WRh3 in Pm-3m, No. 221
functional: DFT-PBEsol
bulk modulus B: 319 GPa

Y2ScInO in P4/mmm, No. 123
functional: DFT-PBEsol
mean density of states in a window of roughly ±0.2 eV centred on EF: 0.663 states/eV per atom
modulus of rigidity (Hill average): 55.99 GPa
E_VRH: 140.2 GPa
elastic constant C11: 173.1 GPa
elastic constant C12: 34.18 GPa
elastic constant C13: 66.72 GPa

Cs2BaCl2Br2 in I4/mmm, No. 139
functional: mBEEF
theoretical energy gap: 5.01 eV

Ag2CdGeSeTe3 in Cm, -1% uniaxial strain along [100]
functional: DFT-r2SCAN
volume per atom: 30.6 Å³/atom

ZrTiNi6 in Cmmm
functional: DFT-r2SCAN
mean density of states in a window of roughly ±0.2 eV centred on EF: 0.700 states/eV per atom

CsSiTe3 in P-1, No. 2
functional: HISS+SOC
theoretical energy gap: 2.01 eV

LiCoNiGe in F-43m, No. 216
functional: OFR2
volume per atom: 10.8 Å³/atom

MgPb3Sn2Te6 in C2/m, No. 12
functional: DFT-r2SCAN
remark: doubtful
electron effective mass: 0.21 m_e